First-principles data

rhombohedral CrHfC₂ in No. 166, on the lattice of CrNbC2 by DFT-LDA -> net magnetic moment μ 0.1 μB per atom
cubic Cu₂O (dicopper oxide) in No. 224 by GGA-PBEsol (remark: doubtful) -> Hill shear modulus 4.16 GPa, E_VRH 12.36 GPa, elastic tensor component C11 159.6 GPa, elastic tensor component C12 143.1 GPa, elastic tensor component C44 2.53 GPa, polycrystalline Poisson's ratio ν (Hill average) 0.486 [experiment: shear modulus 10.35 GPa (cuprite), Young's modulus 30.12 GPa (cuprite, 293 K), C11 121 GPa, C12 105 GPa, C44 12.1 GPa (pulse-echo), Poisson's ratio 0.453 (Cu2O type, 293 K, Hill average from single-crystal elastic constants, ultrasonic pulse)]
SnSi2Ge3 in Cc, -0.75% biaxial strain in the (001) plane by r²SCAN -> electron band mass 0.27 m_0
TiSi in Fm-3m by GGA-PBE (remark: doubtful: it includes the strain energy of another functional's geometry) -> formation enthalpy -0.4 eV atom⁻¹ [experiment: TiSi (Pnma): formation enthalpy -0.85 eV/atom (298 K)]
monoclinic Sc₂In₂AlN₅ in No. 12, +0.75% uniaxial strain along [010] by r²SCAN -> a 10.59 angstrom, cell length b 3.208 angstrom, unit cell dimension c 7.764 angstrom, crystal density 6.061 g/cm^3, average distance from each atom to its closest neighbor 2.179 angstrom, shortest In nearest-neighbour distance 2.219 angstrom
PdIr in R-3m, +2.4% biaxial strain in the (0001) plane by r²SCAN -> computed energy gap 0.0 eV
tetragonal Fe₅Pt₃Ni₂ in No. 123, at 2.5 GPa by GGA-PBEsol -> ΔV/V0 -1.112 %
KBaI3 in P4/mbm by PW91 -> lowest q = 0 optical phonon frequency ν_opt (minus sign if imaginary) -37.24 cm-1
trigonal Sr₃CaNb₂O₉ in No. 164 by DFT-LDA (remark: doubtful: it includes the strain energy of another functional's geometry) -> formation enthalpy -3.4 eV atom⁻¹
monoclinic Ir₂Ni₆TaSi₃ in No. 6 by r²SCAN -> volume 12 Å³/atom
hexagonal NbP (niobium monophosphide) in No. 194, started as NiAs type by DFT-LDA -> volume 15 Å³/atom
trigonal Na₃TaNb₂O₉ in No. 164, +2% biaxial strain in the (0001) plane by GGA-PBE -> ε⊥ (normal to the (0001) plane) -1.800 %
NbW3 in P2/m by SevenNet-0 (machine-learned potential) -> formation enthalpy -0.1 eV atom⁻¹
cubic Fe₂CoNi in No. 225, at 3 GPa by GGA-PBEsol -> net magnetic moment μ 2.0 μB per atom
La2ScTaO7 in Cmmm by MACE-MPA-0 (machine-learned potential) -> formation enthalpy -3.4 eV atom⁻¹
hcp Au in P63/mmc, +1.6% biaxial strain in the (11-20) plane by GGA-PBE -> electronic density of states near the Fermi level (within about 0.2 eV) 0.303 states/eV per atom, Fermi velocity averaged over the Fermi surface 12.86 10⁵ m/s, avg. in-plane stress (+ = tension) 0.763 GPa